First-principles data

| formula | symmetry | functional | spontaneous polarization [μC cm⁻²] |
|---|---|---|---|
| KPbF₃ | R3c | r²SCAN, at 0 K, by one route | 4.4 |
| K₂Sn(OH)₆ | R3̄ | r²SCAN+rVV10, at 0 K, by one route | 0.0 |